When Hf2ON2 (space group P1) is calculated with r2SCAN, the density-of-states mass of conduction electrons is 0.68 m_e, the conduction band effective density of states N_c at 300 K is 1.4e+19 cm^-3, the splitting between the lowest and second-lowest conduction bands is 0.67 eV, the effective mass of a hole (m*_h) is 2.9 m_e, the hole density-of-states effective mass is 5.5 m_e and the N_V (300 K) is 3.2e+20 cm^-3. We ran r2SCAN+U+rVV10 on C7H13FeNO9 (space group P-1) and found that its density-of-states mass of conduction electrons is 6.1 m_e, its conduction band effective density of states N_c at 300 K is 3.8e+20 cm^-3, its splitting between the lowest CB and the next like-spin CB is 0.10 eV, its separation between E_c↑ and E_c↓ is 0.01 eV, its hole density-of-states effective mass is 13 m_e and its N_V (300 K) is 1.1e+21 cm^-3. We ran r2SCAN+U on Ba6ZnCo5Si6O24 (space group P1) and found that its density-of-states mass of conduction electrons is 0.55 m_e, its conduction band effective density of states N_c at 300 K is 1e+19 cm^-3, its splitting between the lowest CB and the next like-spin CB is 0.15 eV, its separation between E_c↑ and E_c↓ is 0.00 eV, its hole density-of-states effective mass is 15 m_e and its N_V (300 K) is 1.4e+21 cm^-3. When Cs3Rb(O2)4 (space group I-42m) is calculated with r2SCAN+rVV10, the density-of-states mass of conduction electrons is 15 m_e, the conduction band effective density of states N_c at 300 K is 1.4e+21 cm^-3, the splitting between the lowest CB and the next like-spin CB is 0.00 eV, the effective mass of a hole (m*_h) is 14 m_e, the hole density-of-states effective mass is 9.2 m_e and the N_V (300 K) is 7e+20 cm^-3. When C7H5Cl5OTi (space group P-1) is calculated with r2SCAN+rVV10, the density-of-states mass of conduction electrons is 10 m_e, the conduction band effective density of states N_c at 300 K is 8.1e+20 cm^-3, the splitting between the lowest and second-lowest conduction bands is 0.00 eV, the effective mass of a hole (m*_h) is 9.2 m_e, the hole density-of-states effective mass is 8.5 m_e and the N_V (300 K) is 6.2e+20 cm^-3. We ran r2SCAN+rVV10 on C14H23NO2 (space group P-1) and found that its density-of-states mass of conduction electrons is 4.2 m_e, its conduction band effective density of states N_c at 300 K is 2.2e+20 cm^-3, its splitting between the lowest and second-lowest conduction bands is 0.06 eV, its effective mass of a hole (m*_h) is 5.4 m_e, its hole density-of-states effective mass is 6.2 m_e and its N_V (300 K) is 3.8e+20 cm^-3. When Na2LiAg3Cl6 (space group C2/m) is calculated with r2SCAN, the density-of-states mass of conduction electrons is 0.38 m_e, the conduction band effective density of states N_c at 300 K is 6e+18 cm^-3, the splitting between the lowest and second-lowest conduction bands is 2.22 eV, the effective mass of a hole (m*_h) is 2.7 m_e, the hole density-of-states effective mass is 7.9 m_e and the N_V (300 K) is 5.5e+20 cm^-3. We ran r2SCAN on Rb3LuV2O8 (space group P-3m1) and found that its density-of-states mass of conduction electrons is 2.7 m_e, its conduction band effective density of states N_c at 300 K is 1.1e+20 cm^-3, its splitting between the lowest and second-lowest conduction bands is 0.00 eV, its effective mass of a hole (m*_h) is 6.1 m_e, its hole density-of-states effective mass is 15 m_e and its N_V (300 K) is 1.5e+21 cm^-3. We ran r2SCAN+rVV10 on Rb2Ca2SbP (space group P4mm) and found that its density-of-states mass of conduction electrons is 0.31 m_e, its conduction band effective density of states N_c at 300 K is 4.3e+18 cm^-3, its splitting between the lowest and second-lowest conduction bands is 0.53 eV, its effective mass of a hole (m*_h) is 3.3 m_e, its hole density-of-states effective mass is 13 m_e and its N_V (300 K) is 1.2e+21 cm^-3. We ran r2SCAN+U on RbCe(CO3)2 (space group C2/c) and found that its density-of-states mass of conduction electrons is 20 m_e, its conduction band effective density of states N_c at 300 K is 2.3e+21 cm^-3, its splitting between the lowest CB and the next like-spin CB is 0.00 eV, its separation between E_c↑ and E_c↓ is 0.73 eV, its hole density-of-states effective mass is 30 m_e and its N_V (300 K) is 4.2e+21 cm^-3. We ran r2SCAN on hexagonal Nd(OH)3 and found that its density-of-states mass of conduction electrons is 0.59 m_e, its conduction band effective density of states N_c at 300 K is 1.1e+19 cm^-3, its splitting between the lowest and second-lowest conduction bands is 1.57 eV, its effective mass of a hole (m*_h) is 1.4 m_e, its hole density-of-states effective mass is 1.5 m_e and its N_V (300 K) is 4.6e+19 cm^-3. We ran r2SCAN+rVV10 on CsBaPS4 (space group Pnma) and found that its density-of-states mass of conduction electrons is 0.66 m_e, its conduction band effective density of states N_c at 300 K is 1.4e+19 cm^-3, its splitting between the lowest and second-lowest conduction bands is 0.34 eV, its effective mass of a hole (m*_h) is 1.4 m_e, its hole density-of-states effective mass is 3.0 m_e and its N_V (300 K) is 1.3e+20 cm^-3. When PaSnSe3 (space group P2_1/m) is calculated with r2SCAN+rVV10, the density-of-states mass of conduction electrons is 1.0 m_e, the conduction band effective density of states N_c at 300 K is 2.6e+19 cm^-3, the splitting between the lowest CB and the next like-spin CB is 0.26 eV, the effective mass of a hole (m*_h) is 8.6 m_e, the hole density-of-states effective mass is 9.9 m_e and the N_V (300 K) is 7.8e+20 cm^-3. We ran r2SCAN+rVV10 on Bi4As2Se3 (space group P-3m1) and found that its density-of-states mass of conduction electrons is 0.22 m_e, its conduction band effective density of states N_c at 300 K is 2.6e+18 cm^-3, its splitting between the lowest and second-lowest conduction bands is 0.46 eV, its effective mass of a hole (m*_h) is 0.32 m_e, its hole density-of-states effective mass is 0.46 m_e and its N_V (300 K) is 7.8e+18 cm^-3. We ran r2SCAN on Cu4CoGe2S7 (space group C2) and found that its density-of-states mass of conduction electrons is 3.4 m_e, its conduction band effective density of states N_c at 300 K is 1.5e+20 cm^-3, its splitting between the lowest CB and the next like-spin CB is 0.03 eV, its effective mass of a hole (m*_h) is 0.89 m_e, its hole density-of-states effective mass is 1.2 m_e and its N_V (300 K) is 3.1e+19 cm^-3. We ran r2SCAN on spinel CdAl2Se4 and found that its density-of-states mass of conduction electrons is 0.12 m_e, its conduction band effective density of states N_c at 300 K is 1.1e+18 cm^-3, its splitting between the lowest and second-lowest conduction bands is 0.16 eV, its effective mass of a hole (m*_h) is 0.64 m_e, its hole density-of-states effective mass is 5.2 m_e and its N_V (300 K) is 3e+20 cm^-3. We ran r2SCAN+rVV10 on C5H5AgClN5O4 (space group P-1) and found that its density-of-states mass of conduction electrons is 9.3 m_e, its conduction band effective density of states N_c at 300 K is 7.2e+20 cm^-3, its splitting between the lowest and second-lowest conduction bands is 0.00 eV, its effective mass of a hole (m*_h) is 11 m_e, its hole density-of-states effective mass is 8.9 m_e and its N_V (300 K) is 6.7e+20 cm^-3. We ran r2SCAN on BaCo2S3 (space group Cmcm) and found that its density-of-states mass of conduction electrons is 1.2 m_e, its conduction band effective density of states N_c at 300 K is 3.4e+19 cm^-3, its splitting between the lowest CB and the next like-spin CB is 0.00 eV, its effective mass of a hole (m*_h) is 1.9 m_e, its hole density-of-states effective mass is 3.5 m_e and its N_V (300 K) is 1.7e+20 cm^-3. We ran r2SCAN on La2O3 (space group R-3) and found that its density-of-states mass of conduction electrons is 0.66 m_e, its conduction band effective density of states N_c at 300 K is 1.4e+19 cm^-3, its splitting between the lowest and second-lowest conduction bands is 0.84 eV, its effective mass of a hole (m*_h) is 2.3 m_e, its hole density-of-states effective mass is 6.1 m_e and its N_V (300 K) is 3.8e+20 cm^-3. When C12H16BN6NaS3 (space group P-1) is calculated with r2SCAN+rVV10, the density-of-states mass of conduction electrons is 5.2 m_e, the conduction band effective density of states N_c at 300 K is 2.9e+20 cm^-3, the splitting between the lowest and second-lowest conduction bands is 0.00 eV, the effective mass of a hole (m*_h) is 3.9 m_e, the hole density-of-states effective mass is 7.9 m_e and the N_V (300 K) is 5.6e+20 cm^-3. When ThHTeI (space group R3m) is calculated with r2SCAN+rVV10, the density-of-states mass of conduction electrons is 1.1 m_e, the conduction band effective density of states N_c at 300 K is 2.9e+19 cm^-3, the splitting between the lowest and second-lowest conduction bands is 0.46 eV, the effective mass of a hole (m*_h) is 0.99 m_e, the hole density-of-states effective mass is 4.1 m_e and the N_V (300 K) is 2.1e+20 cm^-3. When NaLi2Np3Se6 (space group C2/m) is calculated with r2SCAN, the density-of-states mass of conduction electrons is 0.59 m_e, the conduction band effective density of states N_c at 300 K is 1.1e+19 cm^-3, the splitting between the lowest CB and the next like-spin CB is 0.36 eV, the separation between E_c↑ and E_c↓ is 0.19 eV, the effective mass of a hole (m*_h) is 0.84 m_e and the hole density-of-states effective mass is 2.2 m_e. When Fr2LiGdBr6 (space group Fm-3m) is calculated with r2SCAN+rVV10, the density-of-states mass of conduction electrons is 27 m_e, the conduction band effective density of states N_c at 300 K is 3.4e+21 cm^-3, the splitting between the lowest CB and the next like-spin CB is 0.05 eV, the separation between E_c↑ and E_c↓ is 0.93 eV, the effective mass of a hole (m*_h) is 1.7 m_e and the hole density-of-states effective mass is 6.5 m_e. We ran r2SCAN+U on TlNi(BO3)2 (space group R-3) and found that its density-of-states mass of conduction electrons is 1.7 m_e, its conduction band effective density of states N_c at 300 K is 5.6e+19 cm^-3, its splitting between the lowest CB and the next like-spin CB is 2.81 eV, its separation between E_c↑ and E_c↓ is 1.97 eV, its effective mass of a hole (m*_h) is 1.6 m_e and its hole density-of-states effective mass is 1.6 m_e.